sigma-5 (310)[001] symmetric tilt grain boundary in fcc Cu with Zr impurity, one solute atom per 0.81 nm² by DFT-PBEsol (remark: only its sign in r2SCAN was checked against measurements) → free-surface minus interface segregation energy per solute atom (Rice-Wang, negative = embrittling), with the solute at its as-cleaved surface site 1.40 eV
rutile titanium(IV) oxide [P42/mnm], F on the O site adjacent to F on the O site (F(O)–F(O)), charge +2, atom: O with 3 Ti at 1.82 to 2.02 Å, 3.9 Å from the defect by PBEsol ΔSCF on r²SCAN geometries (remark: such values missed their lab check) → O 1s binding energy shift with respect to the pristine bulk 0.26 eV